harmonic transition-state theory on rev-vdW-DF2 run on the reaction SiH3N(C(CH3)(NCH3))(CH3)* → Me-amd* + SiH3* on Sc/Si-terminated ScSi(010) (axes c < a < b), Me-amd: N,N'-dimethylacetamidinate (remark: this method missed its lab check on barriers; the program warned about an electronic state; it probably has a faster way to split) finished: common logarithm of the rate constant of the back reaction in s⁻¹ per site, at 300 °C and unit coverages = 2.5
harmonic transition-state theory on RPBE//rev-vdW-DF2 run on the reaction Co(cyclo[CCHCHCHCH])* → Co* + cyclo[CCHCHCHCH]* on Co/Si-terminated CoSi(100) precovered with 15.4 Si per nm², 1.17 nm² cell (remark: the surface itself rearranges; the layer rearranges into a higher form than its reference, and a lower one may exist; the barrier may be too high, as the path starts above the reactants' lowest state; the saddle has no imaginary mode on a rigid slab) finished: common logarithm of the rate constant of the back reaction in s⁻¹ per site, at 300 °C and unit coverages = -5.1
harmonic transition-state theory on optB88-vdW//rev-vdW-DF2 run on surface reaction SiFI2(ads) → SiI2(ads) + F(ads) on C49-TiSi2(021) with Si termination (lattice parameters a < c < b) (remark: the same calculation in rev-vdW-DF2 missed its lab check on barriers; an adsorbate has partly split; the surface itself rearranges; only an estimate, as no saddle converged) finished: common logarithm of the rate constant of the back reaction in s⁻¹ per site, at 300 °C and unit coverages = 6.0
harmonic transition-state theory on RPBE//rev-vdW-DF2 run on the reaction hfac* + NH3* → Hhfac* + NH2* on Ir(211), Hhfac: hexafluoroacetylacetone (enol), hfac: hexafluoroacetylacetonate finished: common logarithm of the rate constant of the back reaction in s⁻¹ per site, at 300 °C and unit coverages = 3.7
harmonic transition-state theory on r²SCAN+rVV10//rev-vdW-DF2 run on conversion of adsorbed Mo(C2H5)F5 and adsorbed hydrogen into adsorbed MoF5 and adsorbed C2H6 on Mo(110) (remark: the same calculation in rev-vdW-DF2 missed its lab check on barriers; only an estimate, as no saddle converged; a reactant or product has no intact minimum) finished: common logarithm of the rate constant of the back reaction in s⁻¹ per site, at 300 °C and unit coverages = -6.0
harmonic transition-state theory on rev-vdW-DF2 run on the reaction Al(acac)Cl* → AlCl* + acac* on Al/Co-terminated CoAl(110), acac: acetylacetonate (remark: this method missed its lab check on barriers; DFT didn't follow the whole path) finished: common logarithm of the rate constant of the back reaction in s⁻¹ per site, at 300 °C and unit coverages = 10.5
harmonic transition-state theory on r²SCAN+rVV10//rev-vdW-DF2 run on RuH(PF2)2(PF3)2(a) → RuH(PF2)(PF3)2(a) + PF2(a) on the ruthenium (0001) surface (remark: the same calculation in rev-vdW-DF2 missed its lab check on barriers; the saddle has no imaginary mode on a rigid slab; the path may not begin at the reactant's pose) finished: common logarithm of the rate constant of the back reaction in s⁻¹ per site, at 300 °C and unit coverages = 9.7
harmonic transition-state theory on RPBE//rev-vdW-DF2 run on Al(Me-amd)I2* → AlI2* + Me-amd* on Al/Ni-terminated NiAl(110), Me-amd: N,N'-dimethylacetamidinate finished: common logarithm of the rate constant of the back reaction in s⁻¹ per site, at 300 °C and unit coverages = 7.1, common logarithm of the reaction probability per molecule striking the surface from the gas at 300 °C = -14.4
harmonic transition-state theory on r²SCAN+rVV10//rev-vdW-DF2 run on MoH2* dissociation to MoH* + H* over the hexagonal MoSi2(10-11) surface with Si termination (remark: the same calculation in rev-vdW-DF2 missed its lab check on barriers; the barrier may be far too high, as the path may not begin at the reactant's lowest pose) finished: common logarithm of the rate constant of the back reaction in s⁻¹ per site, at 300 °C and unit coverages = 9.1
harmonic transition-state theory on rev-vdW-DF2 run on surface reaction Mo(C6H6)(NH3)(ads) → Mo(C6H6)(NH2)(ads) + H(ads) on the Mo/N-terminated (001) plane of β-Mo2N (remark: this method missed its lab check on barriers) finished: common logarithm of the rate constant of the back reaction in s⁻¹ per site, at 300 °C and unit coverages = -0.5
harmonic transition-state theory on r²SCAN+rVV10//rev-vdW-DF2 run on NbF2* → NbF* + F* on the Si-terminated NbSi2(10-12) surface (remark: the same calculation in rev-vdW-DF2 missed its lab check on barriers; the saddle has no imaginary mode on a rigid slab) finished: common logarithm of the rate constant of the back reaction in s⁻¹ per site, at 300 °C and unit coverages = 4.4
harmonic transition-state theory on rev-vdW-DF2 run on step TaI5* + Al* → TaI4* + AlI* on Al3Ta(110) with Al termination (remark: this method missed its lab check on barriers; the surface itself rearranges; close to its periodic image, so may depend on the cell's size) finished: common logarithm of the rate constant of the back reaction in s⁻¹ per site, at 300 °C and unit coverages = 3.3